Calculated properties

According to r²SCAN, interstitial hydrogen in amorphous indium gallium zinc oxide (In:Ga:Zn = 10:1:1) (simulation cell of 177 atoms, sample ID 1, Fermi level at the conduction band bottom, energies vs. ½H2) (remark: a learned potential made the glass; not checked against measurements; the trap may ionise in a larger cell; includes a lasting rearrangement of the glass) has a formation energy at the most stable site (charge -1, as a hydroxyl beside two trapped electrons) of 0.48 eV.
At the r2SCAN ΔSCF on r2SCAN+rVV10 geometries level, a surface O atom (bonded to 2 Hf, and to Hf of the adsorbate; 0.6 Å below the adsorbate-free surface's top heavy atom) beside the adsorbed product of the step O-H* + (O)2Hf(NMe2)2* → (O)3Hf(NMe2)* + HNMe2 (earlier: Hf(NMe2)4 binds at O-H and loses NMe2 as HNMe2, then the grafted group loses NMe2 as HNMe2 to another O-H) on monoclinic HfO2(-111) hydroxylated to 2.3 bridged and 2.3 terminal OH groups/nm² (adsorbed at an areal density of 0.76/nm²) (remark: its lab check passed, but had no case like this; the product may have lower forms) shows a core-level O 1s binding energy (from the vacuum level of the adsorbate-free surface, calibrated to one measured line) of 535.17 eV, a core-level O 1s binding-energy shift (relative to the substrate's own line) of -0.03 eV, an initial-state part of the O 1s shift (relative to the substrate's own line) of -0.13 eV and a final-state (screening) part of the O 1s shift (relative to the substrate's own line) of 0.10 eV.
At the harmonic transition-state theory on RPBE//rev-vdW-DF2 level, the reaction Ru(CH2CHCHCH2)(PhEt)* + O* → Ru(cyclo[C(CH2CH2)CHCHCHCHCH])(CH2CHCHCH2)* + OH* on Ru(10-15) (PhEt: ethylbenzene) (remark: only an estimate, as no saddle converged; further bonds break past the saddle) shows a log10 of the forward rate constant in s⁻¹ (200 °C, per site at unit coverages) of -8.5, a log10 of the forward rate constant in s⁻¹ (300 °C, per site at unit coverages) of -4.9 and a log10 of the forward rate constant in s⁻¹ (400 °C, per site at unit coverages) of -2.3.
At the B2GP-PLYP-D3(BJ)//ωB97X-D3(BJ) level, the gas-phase dissociation GaH(OMe) → GaH + OCH3 (remark: not checked against measurements) shows a bond dissociation energy at 0 K of 2.42 eV.
At the one-shot HSE06 on r2SCAN+rVV10 orbitals and geometries level, a free-standing (101) film of 4 cation layers cut from anatase (I41/amd) TiO2 (2×1 cell, with 2 HCl taken up on each face per 39 Å² cell) (remark: not checked against measurements; these methods wrongly put other TiO2 phases below rutile) shows an energy relative to the bulk rutile (P42/mnm) phase and free HCl at 0 K of -164.9 meV per cation and an energy of the crystal that it was cut from relative to the bulk rutile (P42/mnm) phase of -90.5 meV per cation.
According to r2SCAN+rVV10, a Co atom (bonded to 3 C and N, and to 2 Al and Ru of the surface) of intact adsorbed Co(CO)3(NO) on pristine RuAl(110) (adsorbed at an areal density of 1.00/nm²) (remark: at best metastable, as a reacted form is lower) has a shortest bond length Co-C of 1.77 Å, a longest bond length Co-C of 1.93 Å, a bond length Co-N of 1.92 Å, a shortest bond length Co-Al (to the surface) of 2.45 Å, a longest bond length Co-Al (to the surface) of 2.51 Å and a bond length Co-Ru (to the surface) of 2.57 Å.
At the transition-state theory on r2SCAN+rVV10 level, the reaction [C5H7O2]* + Hf(NMe2)4 → NMe2* + [C5H7O2]Hf(NMe2)3* (Hf(NMe2)4 = tetrakis(dimethylamido)hafnium) at a full inhibitor layer of acetylacetone (enol) (bound by Hacac + OH* → C5H7O2* + H2O; 2.8 per nm²) on Cu2O(100) with bridging OH at an areal density of 5.6/nm², standing in for copper's native oxide (1.43 nm² supercell, gas pressure 10 Pa) (remark: not checked against measurements; a surface atom is drawn up, over an unknown barrier; from a constrained structure, not a true saddle; in the adsorbed product the ligand only bridges to the surface; with estimated vibrations) shows a log10 of the reverse rate constant in s⁻¹ (250 °C) of 0.5.
At the RPBE level, an O vacancy near the interface of GeO2 on Ge(001) (0.6 Å into the amorphous GeO2 from interface 1, total charge 0, reaction: Ge-Ge + H2O → Ge-OH + H-Ge) (remark: one path at one site in one model; an end point may not be fully relaxed; may include a change elsewhere in the stack; the path dips below its start; not checked against measurements) shows an energy of the initial state relative to the neutral site alone and H2O in the gas of 0.66 eV.
At the r2SCAN+rVV10 level, tetragonal (P42/nmc) HfO2 with Sc on 12.5% of the cation sites and Ta on 12.5% of the cation sites (stress-free, one quasi-random Hf24Sc4Ta4O64 cell) (remark: this method missed its lab check; the tetragonal cell is distorted, and is tetragonal only on average) shows an energy relative to the polar Pca21 phase of 67.4 meV per formula unit.
At the DD-PBE0 level, H_i in a-InGaZnO4 (quench rate 3 K/ps) (site average) (remark: a learned potential made the glass; not checked against measurements) shows a transition level below conduction band (+1/-1, counting only the hydride at -1) of -0.54 eV.
At the rev-vdW-DF2 level, atomic Si adsorbed on Si-terminated tetragonal WSi2(112) shows a shortest bond from adsorbate Si to surface Si of 2.51 Å and a shortest bond from adsorbate Si to surface W of 2.93 Å.
According to ωB97M-V//ωB97X-D3(BJ), the dissociation of gaseous CF3CH=CHF into CF3CHCH and F (parent molecule: (E)-1,3,3,3-tetrafluoropropene) (remark: not checked against measurements) has a bond dissociation energy at 0 K of 5.38 eV.
According to r2SCAN ΔSCF, lithium at an interstitial site in Ge (at the measured lattice, charge +1, atom: Ge with 4 Ge at 2.44 to 2.50 Å and 1 Li at 2.53 Å, 2.5 Å from the defect) (remark: such values missed their lab check; one k-point can split like atoms by about 0.3 eV) has a core-level Ge 2p binding-energy shift (relative to the perfect crystal) of 0.34 eV, an initial-state part of the Ge 2p shift (relative to the perfect crystal) of 0.37 eV and a final-state (screening) part of the Ge 2p shift (relative to the perfect crystal) of -0.03 eV.
According to r2SCAN+rVV10, a 4-atom Ir cluster on Pt(111) (lowest flat-lying form) (remark: the program warned about an electronic state) has a shortest Ir-Ir distance within the cluster of 2.41 Å, a shortest distance to a surface Pt atom of 2.53 Å, a net Bader charge on the cluster of 0.40 e, a net Hirshfeld spin moment on the cluster of 3.6 μB and an adhesion energy against the free cluster frozen in this shape (positive if bound) of 10.66 eV.
At the ωB97X-D3(BJ) level, the gas-phase silylation reaction Ta(CH3)3Cl2 + SiH4 → Ta(SiH3)(CH3)2Cl2 + CH4 shows a reaction entropy at 298 K and 1 bar of 9.5 J/(mol K) and a zero-point contribution to the reaction enthalpy of 6.2 kJ/mol.
According to B3LYP-D4/C-PCM with 12 explicit outer waters, aqueous [In(C3H5O3)(H2O)4]²⁺ (octahedral, singlet, ligand bound by 1 alcohol OH and 1 carboxyl O, protonated at coordinated alcohol O; ligand, in any protonation state: L-lactate) has a mean bond length from In to the ligand's carboxyl O of 2.168 Å, a mean bond length from In to the ligand's alcohol OH of 2.207 Å, a mean bond length from In to water of 2.192 Å, a number of hydrogen bonds donated to the outer waters of 9 and a number of hydrogen bonds accepted from the outer waters of 2.
According to r2SCAN+rVV10, the P21/c monoclinic phase of HfO2 with Ga dopants on 12.5% of cation sites and Ta co-dopants on 12.5% (fully relaxed Hf24Ga4Ta4O64 supercell, one special quasi-random structure) (remark: not checked against measurements) has a Hill bulk modulus of 209 GPa and a Hill shear modulus of 92 GPa.
At the HSE06-D3(BJ) on r2SCAN+rVV10 geometries level, a WS2 monolayer on a polar CuBiP2S6 monolayer (2×2 overlayer on a 1×1 polar substrate strained to fit, Cu side up, substrate P↑ (toward WS2)) (remark: not checked against measurements) shows an electrostatic potential step (vacuum above minus below) of 0.275 V.
At the TASK level, V_O near the interfaces of a Hf0.5Zr0.5O2/SiO2 bilayer on Si(001) (0.9 Å into the amorphous Hf0.5Zr0.5O2 from interface 3, the second interface of SiO2 with Hf0.5Zr0.5O2, at a site bonded to 1 Si + 2 Zr) (remark: one site in one model; shallow levels aren't counted; includes a wider rearrangement of the stack; a lower structure may be missing) shows a stable charge with the Fermi level at the VBM of Si of 2 e and a stable charge with the Fermi level at the CBM of Si of 0.00 e.
According to r²SCAN, the Si_3≡Si• defect near the interface of SiO2 on Si-strained Si0.75Ge0.25(001) (0.8 Å into the Si0.75Ge0.25 from interface 2, total charge 0, reaction: Si• + H2O → Si-OH + H) (remark: one path at one site in one model; the bonds that change differ from those named; the released atom ends up bonded, not free; the reactants have a lower arrangement; not checked against measurements) has a forward barrier of 0.87 eV and a reaction energy (final less initial state) of -0.08 eV.
According to B2GP-PLYP-D3(BJ)//ωB97X-D3(BJ), I atom loss from gaseous LaI2(OH) to form LaI(OH) (remark: not checked against measurements) has a bond dissociation energy at 0 K of 3.96 eV.
According to r2SCAN-D4//ωB97X-D3(BJ), dissociative electron capture by gaseous VCl3I to give VCl2I⁻ and atomic chlorine (remark: not checked against measurements) has a thermochemical threshold energy at 0 K of 0.69 eV.
According to r2SCAN+rVV10, the surface obtained from fluorinated wurtzite ZnO(0001) (bridging F density 5.6 nm⁻²) by substituting 2 F per O at a density of 1.8 O nm⁻² (surface unit cell of 1.08 nm²) (remark: a rebuilt layer, which a real surface needn't reach; from a provisional projection; the polar slab has an unscreened field) has a mean F-Zn ICOHP (added F bonded to 3 Zn) of -1.15 eV and a mean F-Zn bond order ICOBI (added F bonded to 3 Zn) of 0.13.
According to r2SCAN ΔSCF, an In atom (with a share of the trapped electrons; neighbours O at 2.06, 2.06, 2.12 and 2.23 Å; nearest metal Zn at 2.82 Å; 1.92 Å from the defect) at an O vacancy (charge 0; the missing O was bonded to 1 In and 3 Zn; nearest metals Zn at 1.5 Å, Zn at 1.7 Å, In at 1.9 Å, Zn at 2.5 Å and Zn at 3.6 Å) in a-InGaZnO (In:Ga:Zn = 1:1:4) (remark: not checked against measurements; a learned potential made the glass) has a core-level In 3d binding-energy shift (relative to its element's mean in the defect-free film) of -0.38 eV.
At the CCSD(T)//ωB97X-D3(BJ) level, gaseous LaCl2Br (name: bromodichlorolanthanum) (remark: not checked against measurements) shows an adiabatic ionization energy of 9.83 eV, a vertical electron affinity of 1.46 eV, an adiabatic electron affinity of 1.55 eV and an anion vertical detachment energy of 1.67 eV.
According to r2SCAN+rVV10//rev-vdW-DF2, dissociation of adsorbed CCCC into 2 adsorbed C2 on Rh(211) (remark: not checked against measurements; the slab's lower magnetic state isn't used) has a reaction energy (each species adsorbed separately) of -0.86 eV.
According to HSE06 on r2SCAN+rVV10 geometries, wurtzite AlN doped with 8.33% B on the cation sites ((0001)-oriented film at 0% epitaxial strain, biaxial, one Al44B4N48 special quasirandom structure, uniform switching through the hexagonal layered (h-BN-type) phase) (remark: not checked against measurements) has a switching barrier of 395.6 meV per formula unit.
According to CCSD(T)//ωB97X-D3(BJ), the gas-phase ion-pair formation e⁻ + IrO2Br2 → IrO2Br⁺ + Br⁻ + e⁻ (remark: not checked against measurements; some of this molecule's thresholds have a large triples correction) has a thermochemical threshold energy at 0 K of 7.58 eV.
At the HSE06 on r2SCAN geometries level, an O atom (bonded to 1 In and 3 Zn at 1.92 to 2.12 Å) in a-InGaZnO (In:Ga:Zn = 5:1:6) (defect-free, melt-quenched sample 4) (remark: such values missed their lab check; a learned potential made the glass) shows a quadrupole coupling C_Q of ¹⁷O of -2.49 MHz.
At the LDA on r2SCAN+rVV10 geometries level, a nonpolar o-phase (Pbcn) ZrO2 (011) film with 3 layers of metal ions and vacuum on both sides (indexed with a = 5.0 Å, b = 5.6 Å, c = 5.2 Å, no adsorbates) (remark: not checked against measurements; the Pbcn crystal isn't quite a minimum; the film left that phase as it relaxed, and what it became depends on the search) shows an excess energy per surface area (mean of both faces, relative to the crystal) of 1.496 J/m², an energy relative to the bulk monoclinic (P21/c) phase of 1394.1 meV per cation and a magnitude of the difference between its faces' vacuum levels of 0.00 eV.
At the r2SCAN+rVV10//rev-vdW-DF2 level, the elementary step Al(C2H5)2* → Al(C2H5)* + C2H5* on RhAl(110) with mixed Al/Rh termination (remark: this method puts whole depositions too far uphill) shows a reaction energy (each species adsorbed separately) of -0.13 eV.
At the HSE06 at r2SCAN's lattice level, B on Si's site next to interstitial C in 4H-SiC [P63mc] (4H polytype, charge -1, Cs symmetry, local vibrational mode: the 3rd highest of 3, mostly of atoms other than the defect's C and B, in a phonon gap) (remark: its lab check passed, but had no case like this) shows a harmonic wavenumber of 712 cm-1.